With RPBE, we obtain for the RuO2(110)-supported Mn_4 cluster (bare support) (prior to any reaction with the substrate) (remark: the same calculation in r2SCAN+rVV10 missed its lab check; rests on an intact structure that is metastable against reacting with the surface; the slab's magnetism may be an artefact) an E(heaped or upright) − E(flat-lying) of 1.10 eV.

Calculations on *CH3CH2I → *CH3CHI + *H on CO*-precovered Rh(111), 9.9 CO* nm⁻² (supercell area of 1.01 nm²) with RPBE//rev-vdW-DF2 (remark: the layer rearranges into a higher form than its reference, and a lower one may exist; an adsorbed state may be short-lived) yield a reverse reaction barrier with respect to separately adsorbed products of 0.32 eV.

With optB88-vdW//rev-vdW-DF2, we obtain for CH3CH(CH3)NCC adsorbed on CoSi2(110) exposing both Co and Si atoms (remark: the same calculation in rev-vdW-DF2 missed its lab check) a reaction energy to form it from the gases CH4, NH3 and H2 of 5.05 eV.

Calculations on an O atom (bonded to 1 Ga and 3 Zn at 1.88 to 2.47 Å) in gallium zinc oxide (amorphous, 2 Ga per 1 Zn) (undefected host, quenched structure no. 3) with r2SCAN with semicore states (remark: such values missed their lab check; a learned potential made the glass) yield a ¹⁷O quadrupole coupling C_Q (eQV_zz/h) of 3.34 MHz.

Calculations on SiH2I2 adsorbed on Si-terminated tetragonal WSi2(112) precovered with 14.5 Si per nm² (1.24 nm² cell) with optB88-vdW//rev-vdW-DF2 (remark: the same calculation in rev-vdW-DF2 missed its lab check on clean surfaces; the surface itself rearranges; the layer rearranges into a lower form than its reference; an adsorbed state may be short-lived; the search may have missed a lower arrangement of the layer) yield an adsorption energy, with more negative values meaning stronger binding of -0.94 eV and a ΔΔE_ads vs. clean surface (positive = weaker binding) of -0.24 eV.

With PBEsol on HSE06 geometries, we obtain for a defect pair of a titanium-on-gallium substitution and a lithium-on-gallium substitution (Ti_{Ga}–Li_{Ga}) in beta-Ga2O3 (C2/m) (charge +1, spin 1, on the Ga site with 4 O at a mean 1.84 Å and the Ga site with 6 O at a mean 2.00 Å, about C1 symmetry, nucleus: O with 2 Ga at 1.89 to 2.01 Å and 1 Li at 1.95 Å, 3.06 Å from the atom with the most spin) an isotropic ¹⁷O hyperfine constant A_iso of -17.3 MHz, an anisotropic ¹⁷O hyperfine coupling constant b (A∥ = a + 2b) of -46.8 MHz, a ¹⁷O quadrupolar coupling constant CQ of -7.65 MHz and a net unpaired spin inside the atomic Voronoi polyhedron of 0.617 electrons.

With HSE06 on r2SCAN geometries, we obtain for Br-substituted ZnSe (F-43m, 3.12% Br occupancy on the Se site, 6.9×10²⁰ cm⁻³) (non-SOC calculation, ordered array of neutral impurities, host at its undoped r2SCAN lattice constants) (remark: this method missed its lab check) a shift of the absorption onset to higher energy on filling the rigid bands of the undoped host with as many electrons of 1.325 eV, a Drude effective mass of the dopant-free host with as many conduction electrons, modelled with rigid bands of 0.370 m₀ and an unscreened intraband plasma energy ħω_p of the dopant-free host with the Fermi level rigidly shifted to the same electron density of 1.60 eV.

Calculations on a Zn atom (neighbours O at 1.99, 2.00 and 2.06 Å; H at 1.62 Å; nearest metal In at 3.13 Å; 1.62 Å from the defect) at an O vacancy holding one H (charge +1; as H on metal; the missing O was bonded to 2 In and 1 Zn; nearest metals Zn at 1.9 Å, In at 2.2 Å, In at 2.6 Å, Zn at 2.7 Å and In at 3.3 Å) in amorphous In-Zn oxide (In:Zn = 5:1) with r2SCAN ΔSCF (remark: not checked against measurements; a learned potential made the glass; includes a lasting rearrangement of the glass; without the cell's charged background, about 0.2 eV higher per unit of positive charge) yield a Zn 2p binding energy relative to the average for zinc in the defect-free film of 0.36 eV.

With optB86b-vdW, we obtain for parallel bilayer MgCl2 with AbC BcA stacking (site order: bottom to top, uppercase = anion) (remark: not checked against measurements) a ΔE_stack vs. AbC AbC of 1.01 meV per unit cell, an interlayer gap Δz between the interfacial atomic planes of 3.099 Å, an interlayer shear mode of rigid layers of 19.7 cm^-1 and a rigid-layer breathing mode frequency of 44.0 cm^-1.

With HSE06, we obtain for a niobium-on-silicon substitution (Nb_{Si}) in β-Si3N4 (charge 0, spin 1/2, about Cs symmetry, nucleus: Si with 4 N at 1.73 to 1.75 Å, 4.58 Å from the atom with the most spin) (remark: the isotropic part lacks core polarization) a ²⁹Si HFC Axx (principal value of smallest magnitude) of -9.09 MHz, a ²⁹Si principal hyperfine coupling constant (intermediate in magnitude) of -9.21 MHz and a largest-magnitude principal value of the ²⁹Si hyperfine tensor of -11.5 MHz.

Calculations on a neutral Bi atom on Si's site in H-covered Si(001)-2×1, strained by −3.0% in its plane (2.22 nm² cell) with rev-vdW-DF2//r2SCAN+rVV10 (remark: r2SCAN+rVV10 missed its lab check; a state is metallic, and so sensitive to the k-mesh) yield a segregation energy from the ninth atomic layer to the top atomic layer, with that site's H gone to the gas as ½ H2 (negative if favourable) of -1.84 eV.

With r2SCAN ΔSCF on r2SCAN+rVV10 geometries, we obtain for a Cl atom (in Cl3Hf; bonded to Hf) of reacted HfCl4 (split into Cl3Hf (on O and Y) and Cl (on Y)) on clean Y2O3(111) (bixbyite, space group Ia-3) (surface concentration Γ = 0.52 nm⁻²) (remark: its lab check passed, but had no case like this; other products may be lower) a binding energy Eb of the chlorine 2p3/2 level with respect to the vacuum level of the surface without adsorbates (calibrated to one measured line) of 202.60 eV.

With HSE06 on r2SCAN geometries, we obtain for an O atom (neighbours Zn at 1.92 Å (which has 4 O), Zn at 1.95 Å (4 O), Zn at 2.05 Å (3 O), Zn at 2.05 Å (4 O); 3.59 Å from the defect) at an O vacancy holding one H (charge -1; as H on metal; the missing O was bonded to 4 Zn; nearest metals Zn at 1.9 Å, Zn at 2.0 Å, Zn at 2.1 Å, Zn at 2.2 Å and Zn at 3.4 Å) in gallium zinc oxide (amorphous, 1 Ga per 5 Zn) (remark: such values missed their lab check; a learned potential made the glass; it may ionize in a larger cell; metals trap two of the electrons, and in HSE06 such forms are almost never as stable as charge +1) a ¹⁷O quadrupole coupling C_Q (eQV_zz/h) of -2.78 MHz and a ηQ of 0.61.

With harmonic transition-state theory on rev-vdW-DF2, we obtain for the reaction CN* → C* + N* on Ir(211) precovered with 3.7 CHC per nm² (supercell area of 1.09 nm²) (remark: this method missed its lab check on clean surfaces' barriers; the barrier may be far too high, as the path may not begin at the reactant's lowest pose; the layer rearranges into a higher form than its reference, and a lower one may exist; the search may have missed a lower arrangement of the layer) a log₁₀ of the forward rate constant kf (s⁻¹) at 200 °C of -9.3, a log₁₀ of the forward rate constant kf (s⁻¹) at 300 °C of -5.5, a log₁₀ of the forward rate constant kf (s⁻¹) at 400 °C of -2.9 and a 300 °C reverse rate constant per site at unit coverages, log10(k/s⁻¹) of 0.3.

With r2SCAN on r2SCAN+rVV10 geometries, we obtain for an unsupported (111) nanosheet comprising 6 cationic layers of orthorhombic Pca21-HfO2 (polar axis c, with 1 × (OH⁻ added on the positive face and H⁺ added on the negative face), doped with 1 La for Hf and 1 interstitial H per 45 Å² cell, dopants in the outermost cation layer at the polarization's negative face) (remark: not checked against measurements) a doping reaction energy (reactants: H2O and hexagonal La2O3, by-product: monoclinic HfO2) of -1.787 eV per La.

Calculations on ZrO2 (polar orthorhombic Pca2₁) doped with La on 6.25% of the cation sublattice and charge-balanced by vacancies on 1.56% of O sites ((111) film, equibiaxial strain 0%, one SQS realization (Zr30La2O63), lowest unconstrained path found for polarization switching in 32 f.u.) with r2SCAN+rVV10 yield a volume per cation at the transition state of 34.52 Å3 and a calculated band-gap energy (at the transition state) of 4.08 eV.

With DD-r2SCAN, we obtain for a defect pair of an indium-on-tin substitution and an aluminum-on-tin substitution (In_{Sn}–Al_{Sn}) in rutile SnO2 (P42/mnm) (ground-state structure at each charge state q) (remark: the supercell may bias an open shell's anisotropy; not checked against measurements) a linear strain dependence of the formation energy under in-plane biaxial tension on (001), defect charge -1, Fermi level pinned at the valence band edge of 4 meV/% and a slope of defect formation energy vs. tensile strain, uniaxial stress along [100], charge -1, Fermi level at the valence band edge of 1 meV/%.

With HSE06-D3(BJ)//r2SCAN+rVV10, we obtain for the etch step (*O)3Si(NH2) + H2O(g) → (*O)3Si(OH) + NH3(g) (H2O replacing NH2) on NH2-terminated α-cristobalite SiO2(101) at 4.9 NH2 nm⁻² (cell area 1.63 nm²) (remark: not checked against measurements; a better way to the gas may need less; the surface is metastable, as it has a lower form) a desorption energy E_des of the volatile product of 0.26 eV.

Calculations on near-interface V_Si in a SiO2/Si0.75Ge0.25(110) stack (Si0.75Ge0.25 strained to Si) (6.7 Å into Si0.75Ge0.25 from interface no. 1, site having 2 Ge and 2 Si atoms as bonding partners) with HSE06 (remark: one site in one model; this method missed its lab check) yield an isotropic Si-29 hyperfine coupling constant of the atom with the largest spin density, charge state +1 of -294.3 MHz.

With LAK on r2SCAN geometries, we obtain for an In atom (bonded to 5 O; 3.29 Å from the defect) at interstitial H (charge -1; as a hydroxyl; nearest metals Zn at 2.6 Å, Zn at 2.6 Å, In at 2.6 Å, In at 2.6 Å and Ga at 2.7 Å) in amorphous In-Ga-Zn oxide (In:Ga:Zn = 5:1:3) (remark: such values missed their lab check, which had only other elements; a learned potential made the glass; metals trap two of the electrons, and in HSE06 such forms are almost never as stable as charge +1; includes a lasting rearrangement of the glass) a ¹¹⁵In quadrupolar coupling constant C_Q of 140 MHz.

With PBE0-D3(BJ) on r2SCAN+rVV10 geometries, we obtain for the reaction P-O + H2S → P-SH + H-O of one molecule with one P-O bond in P-doped amorphous SiO2 (PSG) with eight Si atoms for every P atom (simulation cell Si32P4O74) (P–O scission at a site chosen as representative, 1.56 Å bond, target P bound to 4 O, leaving-group O shared by 1 P and 1 Si with a bridging angle of 153°) (remark: the glass is a bond-switching model; the highest of 2 saddles; a higher saddle may lie on the way) a calculated HOMO–LUMO gap of the transition-state cell at Γ of 7.08 eV.

Calculations on an O atom (bonded to 3 In and 1 Zn; 3.31 Å from the defect) at an O vacancy with one H 2.3 Å away (charge -1; as H on metal; the missing O was bonded to 3 In and 1 Ga; the metals nearest to the vacant site are Ga at 1.8 Å, In at 2.1 Å, In at 2.3 Å, In at 2.7 Å and Zn at 3.0 Å) in amorphous 3:1:2 indium-gallium-zinc oxide with r2SCAN (remark: such values missed their lab check; a learned potential made the glass; the structure isn't a minimum in HSE06; it may ionize in a larger cell; metals trap two of the electrons, and in HSE06 such forms are almost never as stable as charge +1) yield a ¹⁷O quadrupole coupling C_Q (eQV_zz/h) of 2.78 MHz and a ηQ of 0.60.

With one-shot HSE06 on r2SCAN+rVV10 orbitals and geometries, we obtain for a substrate-free HfO2 film 5 cation layers thick, cut parallel to the (111) plane of the cubic Fm-3m crystal (4 H2O(ads) per side per cell, cell area 44 Å²) (remark: not checked against measurements; the film left that phase as it relaxed, and what it became depends on the search) a slab energy in excess of the bulk crystal and free H2O at 0 K, divided by the total area of both surfaces of -0.496 J/m2 and an energy with respect to the bulk monoclinic (P21/c) phase and isolated H2O at 0 K of 102.0 meV per cation.

With HSE06, we obtain for interstitial O in amorphous In-Ga-Zn oxide (In:Ga:Zn = 1:1:2) (at a site where it rests at charge 0 as a peroxide ion, with O bonded to Ga at 1.93 Å, Zn at 2.04 Å, and O bonded to Ga at 1.89 Å, Zn at 1.97 Å) (remark: a learned potential made the glass; not checked against measurements, and a related check on crystals missed; a single hole may be bound too weakly; one site in one model) a (−/2−) thermodynamic transition level below the conduction band edge of 1.58 eV and a (−/2−) thermodynamic transition level above the valence band edge of 0.85 eV.

With HSE06, we obtain for Fe on Ga's site near the interface of SiO2 on the polar faces of GaN (3.2 Å into the GaN from interface 1, the Ga face, (0001), of GaN against SiO2) (remark: one site in one model; one charge is only metastable) a defect transition level (+1/0) above EV of GaN of -0.11 eV.

With rev-vdW-DF2, we obtain for an ordered monolayer of the phosphonic acid C18H39O3P (R-PO(OH)2 → RPO3H* + ½ H2, R = octadecyl) on Nb(110) (clean surface) (5.21 molecules/nm², 2 per cell) (remark: not checked against measurements) a SAM formation energy per molecule vs the unfunctionalized surface and gas-phase precursor (negative if exothermic) of -4.48 eV, a reaction energy per unit area relative to the uncoated surface and gas-phase molecules (negative = favorable) of -23.3 eV/nm² and a work function of the unfunctionalized surface of 4.68 eV.

With scalar-relativistic CCSD(T), we obtain for the isolated neutral Si–Fe diatomic system (lowest-energy state found, zero impact parameter, as a function of c.m. collision energy) (remark: not checked against measurements) a r_min at 3000 eV of 0.2974 Å.

With a mean-field microkinetic model on optB88-vdW//rev-vdW-DF2 (worse than guessing on published processes), we obtain for thermal ALD of TiSi2 on Si-terminated C49-TiSi2(021) (axes a < c < b) from Ti(N(CH3)2)2Cl2, then SiH3Cl (doses: 10 Pa for 2 s then 100 Pa for 10 s, with 5 s purges) (remark: this model missed its lab check; growth from the precursor alone may be false; the model has no sink for the precursor's carbon, so any that stays limits growth; some by-products' volatility is assumed; no growth of TiSi2, with solid Si3N4 favoured; that may be false, as this functional puts deposition too far uphill; the precursor alone deposits more if its residues can form a compound; not yet steady) a net Si loading per cycle at T = 300 °C of 0.055 atoms/nm² and a net Ti loading per cycle at T = 300 °C of 0.028 atoms/nm².

Calculations on an unsupported (111) nanosheet comprising 6 cationic layers of orthorhombic Pca21-ZrO2 (P ∥ c, 1 OH⁻ (positive face) and 1 H⁺ (negative face) per 46 Å² cell, with 2 Y in place of Zr and 1 missing O, dopants in the +P face's outermost cation layer) with LDA on r2SCAN+rVV10 geometries (remark: not checked against measurements; includes a lasting rearrangement of the host) yield a solution energy relative to bixbyite Y2O3 and monoclinic ZrO2 of -0.823 eV per Y.

With HSE06, we obtain for W on Ga's site near the interface of amorphous HfO2 on amorphous InGaZnO4 (2.8 Å into the amorphous InGaZnO4 from interface 1) (remark: one site in one model; one charge is only metastable; includes a wider rearrangement of the stack) a (+3/+2) charge transition level above the a-InGaZnO4 VBM of 3.63 eV.

Calculations on an In atom (bonded to 6 O; 3.19 Å from the defect) at an O vacancy with one H 3.9 Å away (charge +1; as H on metal; the missing O was bonded to 1 In and 3 Zn; the metals nearest to the vacant site are Zn at 2.0 Å, Zn at 2.1 Å, Zn at 2.4 Å, In at 2.5 Å and In at 3.0 Å) in amorphous 3:1:1 indium-gallium-zinc oxide with r2SCAN (remark: such values missed their lab check, which had only other elements; a learned potential made the glass) yield a ¹¹⁵In quadrupolar coupling constant C_Q of -330 MHz and a ηQ of 0.46.

With rev-vdW-DF2//r2SCAN+rVV10, we obtain for the etch step (*Ge)2GeI2 + HI(g) → (*Ge)GeI3 + *GeH (HI breaking the Ge-Ge back bond; once the site has reacted with 1 HI) on Ge(111) capped by a monolayer of H, one on each topmost Ge (1.25 nm² supercell) (remark: not checked against measurements) an adsorption energy E_ads prior to reaction, with negative values for exothermic adsorption of -0.27 eV and a product energy with respect to the separated reactants of -0.28 eV.